{"compound": "the reaction SiH4* → SiH3* + H* on Ir(111) precovered with 1.9 acac per nm²", "system": "1.61 nm² cell, acac: acetylacetonate", "method": "harmonic transition-state theory on optB88-vdW//rev-vdW-DF2", "remark": "the same calculation in rev-vdW-DF2 missed its lab check on clean surfaces' barriers; a bond is so stretched that an adsorbate may be little more than its pieces; the path may rise further; only an estimate, as no saddle converged", "log10 of the site-normalized backward rate constant in s⁻¹ at unit coverages, 300 °C": -5.9}
{"compound": "aqueous conversion of [MoO3(C6H5O3)(OH)]²⁻ (distorted octahedral, singlet, ligand bound by 1 carbonyl O and 1 phenolic O) to [MoO3(C6H5O3)(OH)(H2O)]²⁻ (octahedral, singlet, ligand bound by 1 phenolic O)", "system": "balanced by liquid water; ligand, in any protonation state: maltolate", "method": "ωB97M-V/SMD//B3LYP-D4 with no outer waters", "remark": "not checked against measurements", "standard Gibbs energy change at 25 °C [kJ mol⁻¹]": 17.3}
{"compound": "the first transition state in the aqueous cleavage of the Si-Ge bond of SiH3-GeH3 (a cluster model of SiGe) by water (helped by H3PO4)", "system": "3 further explicit waters, etchant at 1 mol/L, direct path with no adduct; at this point: Si-O forms, Si-Ge breaks and H transfer", "method": "B3LYP-D4/C-PCM", "Si–Ge(leaving group) distance [Å]": 2.923, "imaginary-mode frequency ν_i (magnitude) [cm-1]": 123, "interatomic distance r(Si-O) for the developing bond [Å]": 1.760, "bond angle between the attacking and departing groups [°]": 173}
{"compound": "TiSi2O6 (amorphous)", "system": "one He atom", "method": "r2SCAN on r2SCAN+rVV10 geometries", "remark": "not checked against measurements; a learned potential made the glass", "permeation energy barrier ΔE_perm (top of the easiest pathway through the glass, with the free gas as zero), median value for 5 cells [eV]": 0.30}
{"compound": "BaF2 (barium difluoride)", "space_group": "Fm-3m", "system": "fluorite structure, uniaxial tension along [111], all other stress components relaxed", "method": "r²SCAN", "E (small strain) [GPa]": 69}
{"compound": "α-cristobalite SiO2(101) with a single-silanol density of 4.9 nm⁻²", "system": "band of the C-H stretch of CH bonded to two C and Hf (10 modes per cell) at the reacting site after the step O-H* + HfCp2Cl2 → O-Hf(C5H5)2Cl* + HCl, lateral cell size 1.6 nm²", "method": "rev-vdW-DF2", "remark": "not checked against measurements; the product may have lower forms", "per-cell infrared absorption intensity for light polarized normal to the surface [km/mol]": 17}
{"compound": "H-covered Si(110) (one H on each first-layer Si) after incorporating 4.8 HF units per nm² of surface", "system": "recoil ejection of SiF3 from the surface, outward momentum normal to the surface imparted to the entire SiF3 moiety, attached via 1 Si–Si bond with its Si lying 1.43 Å beneath the topmost atom, 1.25 nm² simulation cell, 0 K", "method": "r2SCAN molecular dynamics", "remark": "this method missed its lab check on differences between elements' cohesive energies; a weaker kick sends it skimming sideways, and might free it in the end; the threshold for a recoil of one of its atoms alone could be quite different", "recoil energy threshold [eV]": 5.75, "recoil threshold in units of the frozen-atom removal energy": 1.82}
{"compound": "ordered Hf0.5Zr0.5O2", "space_group": "Pc", "system": "defect pair of a vacancy on the oxygen sublattice and a tantalum dopant on a hafnium site (V_O–Ta_Hf), polar orthorhombic phase, Hf and Zr in alternate (001) planes, charge -2, spin 1/2, on the O site with 1 Hf and 2 Zr at a mean 2.11 Å, about C1 symmetry, nucleus: Ta with 5 O at 2.04 to 2.38 Å and 1 Zr at 2.83 Å, part of the defect and with the most spin", "method": "HSE", "remark": "transition-metal guests' couplings missed their lab check; the orbital term is left out, and may be large; the isotropic part lacks core polarization; in a test radical the isotropic part was over 25% off the all-electron value", "dipolar hyperfine coupling constant of ¹⁸¹Ta (T in A∥ = a_iso + 2T) [MHz]": 43.3}
{"compound": "alpha-aluminum(III) oxide", "space_group": "R-3c", "system": "defect pair of a calcium dopant on an aluminum site and a carbon dopant on an oxygen site (Ca_Al–C_O), charge -1, spin 1, about C1 symmetry, nucleus: Al with 5 O at 1.87 to 2.03 Å and 1 C at 1.91 Å, 1.91 Å from the atom with the most spin", "method": "PBEsol on HSE06 geometries", "²⁷Al quadrupolar coupling constant [MHz]": -13.1, "∫(ρ↑ − ρ↓) dV over the atom's Voronoi cell [electrons]": 0.012}
{"compound": "beta-Ga2O3", "space_group": "C2/m", "system": "Sn on Ga's site next to interstitial O, charge 0, spin 1/2, on the Ga site with 6 O at a mean 2.00 Å, about C1 symmetry, nucleus: Ga with 5 O at 1.83 to 2.22 Å, 2.22 Å from the atom with the most spin", "method": "r2SCAN on HSE06 geometries", "remark": "this charge is never the stable one", "⁶⁹Ga quadrupole coupling constant [MHz]": 22.5, "∫(ρ↑ − ρ↓) dV over the atom's Voronoi cell [electrons]": -0.007}
{"compound": "TaN (tantalum(III) nitride)", "space_group": "P-62m", "system": "titanium diffusing by the vacancy mechanism, substitutional on the Ta site, paired with V_Ta", "method": "RPBE on r2SCAN geometries", "remark": "the same calculation in r2SCAN missed its lab check; may not be converged with the cell's size", "diffusion activation energy at constant vacancy concentration [eV]": 3.84}
{"compound": "gas-phase protolysis Ni(CH2CHCH2)Cp + (CH3)3CNH2 → Ni((CH3)3CNH)Cp + CH3CHCH2", "method": "PW6B95-D3(BJ)//ωB97X-D3(BJ)", "remark": "the same calculation in ωB97M-V missed its lab check on transition metals' reaction enthalpies", "ΔH_rxn at 298 K [kJ mol⁻¹]": 34.9}
{"compound": "single F atom on free-standing graphene with a divacancy whose 4 edge carbons are substituted by N", "method": "rev-vdW-DF2 on r2SCAN+rVV10 geometries", "remark": "r2SCAN+rVV10 missed the one such barrier measured; partly strain, at r2SCAN+rVV10's lattice constant", "transition-state energy for permeation relative to the free atom [eV]": 0.02, "energy relative to ½ F2 at the transition state for passing through [eV]": 1.20, "transmission transition-state energy referenced to the adsorbed atom on the undefected layer [eV]": 1.91}
{"compound": "solid Zn2(C9H18NO)2(Et)2 (C9H18NO has SMILES CC1(C)CCCC(C)(C)N1[O-])", "system": "molecular crystal, space group P-1, Z = 1 per primitive cell, ordered model of a disordered crystal", "method": "r2SCAN-D4//rev-vdW-DF2", "remark": "the same calculation in rev-vdW-DF2 missed its lab check on differences between like compounds; melting and decomposition are ignored; this method overstates metal-organics' vapor pressures, on average over tenfold", "log10(p_vap/Pa) at 25 °C": -2.8, "log10(p_vap/Pa) at 125 °C": 2.6, "log10(p_vap/Pa) at 175 °C": 4.3, "log10(p_vap/Pa) at 225 °C": 5.7, "equilibrium sublimation temperature at p = 1 Torr [K]": 387}
{"compound": "clean monoclinic HfO2(-111)", "system": "reaction H2S → SH* + H* (dissociative adsorption), periodic cell with a 1.31 nm² cross section", "method": "rev-vdW-DF2//r2SCAN+rVV10", "remark": "r2SCAN+rVV10 missed its lab check on barriers", "activation energy from the adsorbed state [eV]": 0.01, "TS energy relative to isolated reactants [eV]": -0.82, "barrier ΔE‡ to the back reaction [eV]": 0.34}
{"compound": "CH2 adsorbate on tetragonal WSi2(112) (Si termination) precovered with CH3 at 4.8 nm⁻²", "system": "simulation cell of 1.24 nm² in the surface plane", "method": "optB88-vdW//rev-vdW-DF2", "remark": "the same calculation in rev-vdW-DF2 missed its lab check on clean surfaces; the surface itself rearranges", "change in adsorbate binding energy from the clean surface (positive = weakened, negative = strengthened) [eV]": 0.38}
{"compound": "hexacoordinate site on the (100) face of ScF3", "system": "ligand transfer F* + AlCl(CH3)2 → CH3* + AlFCl(CH3), which hands CH3 to a top Sc atom (originally bonded to 6 F), lateral cell area of 1.62 nm²", "method": "transition-state theory on HSE06-D3(BJ)//r2SCAN+rVV10", "remark": "r2SCAN+rVV10 missed its lab check on barriers; a higher saddle may lie on the way; the products lie above the transition state", "common logarithm of k in s⁻¹ from the starting state of the path, 150 °C": 4.4, "common logarithm of k in s⁻¹ from the starting state of the path, 250 °C": 6.0, "common logarithm of k in s⁻¹ from the starting state of the path, 350 °C": 7.0}
{"compound": "surface reaction SiF2N(CH3)2* → N(CH3)2* + SiF2* on tetragonal MoSi2(110) (Mo/Si termination)", "method": "rev-vdW-DF2", "remark": "not checked against measurements", "reaction energy with each species adsorbed separately [eV]": 0.64}
{"compound": "gaseous Re(CH3N(CH3)NH)Cl4", "method": "PW6B95-D3(BJ)//ωB97X-D3(BJ)", "remark": "the singlet is spin-contaminated, so the true gap may be twice this; strong spin-orbit coupling is left out", "E_S − E_T [kJ mol⁻¹]": 43.0}
{"compound": "the reaction CHCCHCHO* → CCHCHO* + CH* on Pt(111)", "method": "harmonic transition-state theory on r2SCAN+rVV10//rev-vdW-DF2", "remark": "the same calculation in rev-vdW-DF2 missed its lab check on barriers; the saddle has no imaginary mode on a rigid slab", "log₁₀ of the forward rate constant k_f (s⁻¹) at 200 °C": 1.5, "log₁₀ of the forward rate constant k_f (s⁻¹) at 300 °C": 3.5, "log₁₀ of the forward rate constant k_f (s⁻¹) at 400 °C": 4.9, "log10 of the site-normalized backward rate constant in s⁻¹ at unit coverages, 300 °C": -3.6}
{"compound": "the gas-phase protolysis ZrH2F2 + H2 → ZrH3F + HF", "method": "collision-limit rate theory on PBE0-D3(BJ)//ωB97X-D3(BJ)", "remark": "the same calculation in ωB97M-V missed its lab check on rates; no saddle was found, and the real rate may be far lower", "log10 of an upper bound on the high-pressure-limit rate coefficient in cm³ molecule⁻¹ s⁻¹ at 100 °C": -40.0, "log10 of an upper bound on the high-pressure-limit rate coefficient in cm³ molecule⁻¹ s⁻¹ at 200 °C": -33.3, "log10 of an upper bound on the high-pressure-limit rate coefficient in cm³ molecule⁻¹ s⁻¹ at 300 °C": -28.9, "log10 of an upper bound on the high-pressure-limit rate coefficient in cm³ molecule⁻¹ s⁻¹ at 400 °C": -25.8}
{"compound": "the aqueous cleavage of the Si-H bond of Si(SiH3)2(OH)-H (a cluster model of silicon) by water (helped by H3PO4)", "system": "3 further explicit waters, etchant at 1 mol/L, associative path", "method": "ωB97M-V/SMD//B3LYP-D4", "remark": "this method missed its lab check", "free energy of the pre-reaction complex with respect to the isolated reactants at 25 °C [kJ mol⁻¹]": 17.0, "G_rel of the 1st TS (Si–O formation with 2-fold H transfer, 25 °C, separated reactants as reference) [kJ mol⁻¹]": 99.9, "Gibbs free energy of the first intermediate (adduct) relative to the separated reactants at 25 °C [kJ mol⁻¹]": 90.8, "free energy of intermediate 2 (an adduct) with respect to the isolated reactants at 25 °C [kJ mol⁻¹]": 104.1, "relative Gibbs energy of transition state 3 (separated reactants = 0), Si–H bond cleavage and H transfer, 25 °C [kJ mol⁻¹]": 107.5, "Gibbs free energy change from the separated reactants to the product complex at 25 °C [kJ mol⁻¹]": -51.8}
{"compound": "wurtzite aluminium nitride", "system": "defect pair of a hafnium dopant on an aluminum site and a germanium dopant on an aluminum site (Hf_Al–Ge_Al), charge +1, spin 1/2, about C1 symmetry, nucleus: Ge with 4 N at 1.91 to 1.94 Å, part of the defect and with the most spin", "method": "r2SCAN on HSE06 geometries", "remark": "this charge is never the stable one", "nuclear quadrupole coupling constant C_Q of ⁷³Ge [MHz]": 19.9, "∫(ρ↑ − ρ↓) dV over the atom's Voronoi cell [electrons]": 0.226}
{"compound": "ferroelectric Pca2_1 ZrO2(001) film sandwiched between W(110) electrodes under short-circuit conditions", "system": "8 cation planes thick, bcc W strained to fit the film, abrupt single-domain model, polarization counted from cubic fluorite, with 1/2 O added for each outermost cation at its top interface, polarized toward the top interface", "method": "PBEsol on r2SCAN+rVV10 geometries", "remark": "the same calculation in HSE06 missed its lab check", "electron barrier height for polarization directed away from the interface [eV]": 1.28, "electron barrier Φ_e at the interface with positive bound polarization charge [eV]": 1.04, "hole injection barrier at the electrode from which the polarization points away [eV]": 2.57, "p-type Schottky barrier with polarisation pointing towards the interface [eV]": 2.82}
{"compound": "Al2O3 on (0001) Al0.25Ga0.75N", "system": "N atom (bonded to 1 Al at 1.89 Å and 3 Ga at 1.95 to 1.97 Å; 3.9 Å from the defect's centre; 6.1 Å into the Al0.25Ga0.75N from the interface at the N face (000-1) of Al0.25Ga0.75N) at interstitial H (charge -1; 4.8 Å into the Al0.25Ga0.75N from the interface at the N face (000-1) of Al0.25Ga0.75N) in a stack", "method": "r2SCAN ΔSCF on HSE06 geometries", "remark": "atoms' shifts narrowly missed their lab check; one small model of the interface; the glass has partly ordered", "N 1s core-level shift (CLS) from the mean binding energy inside the Al0.25Ga0.75N in the absence of the defect [eV]": -0.29}
{"compound": "zinc-blende gallium monoarsenide", "space_group": "F-43m", "system": "defect pair of a silicon dopant on an arsenic site and gallium on the arsenic site (Si_As–Ga_As), charge 0, spin 1/2, about C1 symmetry, nucleus: Ga with 3 Ga at 2.39 to 2.52 Å, part of the defect and with the most spin", "method": "HSE", "remark": "sensitive to the k-mesh; rough, as it's sensitive to the k-mesh; the isotropic part lacks core polarization", "smallest-magnitude principal value of the ⁶⁹Ga hyperfine tensor [MHz]": 51.9, "intermediate-magnitude principal value of the ⁶⁹Ga hyperfine tensor [MHz]": -177, "largest-magnitude principal value of the ⁶⁹Ga hyperfine tensor [MHz]": -199}
{"compound": "gaseous Al2Cl6", "system": "name: aluminium trichloride dimer", "method": "binary-encounter-Bethe (BEB) theory on G0W0 levels//ωB97X-D3(BJ)", "remark": "not checked against measurements", "electron ionization (EI) cross-section peak energy [eV]": 68}
{"compound": "In-Zn-O in the amorphous phase (In:Zn at. ratio 5:1)", "system": "O atom (bonded to 3 In and 1 Zn; 3.29 Å from the defect) at an O vacancy (charge +2; the missing O was bonded to 3 In; nearest metals In at 2.3 Å, In at 2.5 Å, In at 3.0 Å, In at 3.6 Å and In at 3.7 Å)", "method": "r²SCAN", "remark": "such values missed their lab check; a learned potential made the glass; includes a lasting rearrangement of the glass", "¹⁷O quadrupolar coupling constant C_Q [MHz]": -2.00, "EFG asymmetry parameter η": 0.26}
{"compound": "InGaZnO4 (indium gallium zinc oxide)", "space_group": "P2/m", "system": "defect pair of a fluorine interstitial defect and a fluorine interstitial defect (F_i–F_i), cation-ordered cell, M = 0 μB at charge 0, M = 1 μB at charge -1, metastable structure in charge state 0", "method": "DD-r2SCAN", "remark": "it has rearranged away from the named sites; one charge is never the lowest (negative U)", "(0/1-) level relative to the valence band maximum [eV]": 1.85, "(0/1-) level's depth below the conduction band minimum [eV]": 2.23}
{"compound": "reaction Ti(CH3)Cl3* → Ti(CH2)Cl3* + H* on Al-terminated γ-TiAl(110) precovered with 3.7 CH3CH(CH2)CH3 per nm²", "system": "simulation cell of 1.37 nm² in the surface plane", "method": "harmonic transition-state theory on rev-vdW-DF2", "remark": "this method missed its lab check on clean surfaces' barriers; the layer rearranges into a higher form than its reference, and a lower one may exist; the barrier may be too high, as the path starts above the reactants' lowest state; the surface itself rearranges; may include a further rebuilding of the surface; may be too fast, as any rise to the separated fragments isn't counted", "log₁₀ of the forward rate constant k_f (s⁻¹) at 200 °C": 9.4, "log₁₀ of the forward rate constant k_f (s⁻¹) at 300 °C": 10.1, "log₁₀ of the forward rate constant k_f (s⁻¹) at 400 °C": 10.6}
{"compound": "diffusion of the pair of substitutional As and a vacancy on Si sites along the coincidence interface of tetragonal WSi2(110) with Ti-terminated TiN(111)", "system": "4:9 surface unit cells, twist angle 0.2°, in-plane strain in TiN of 1.2% and 0.4%", "method": "r²SCAN", "remark": "this method missed its lab check; an idealized interface", "migration barrier along [-111] [eV]": 2.49, "E_a for in-plane migration perpendicular to [-111] [eV]": 2.49, "lowest-direction migration energy relative to bulk [eV]": 1.49, "migration barrier in the easiest direction minus the bulk's, plus the segregation energy [eV]": 0.44}
{"compound": "zircon-type ZrSiO4", "system": "vacancy on the silicon sublattice (V_Si), net spin moment: 2 μB for charge 0, 1 μB for charge -1", "method": "DD-r2SCAN", "remark": "the same atoms are lower as another defect; such barriers missed their lab check, and real ones can be far lower", "Marcus electron-capture barrier, q = 0 [eV]": 1.64, "ΔE_b for h⁺ capture (Marcus), initial charge state -1 [eV]": 0.30}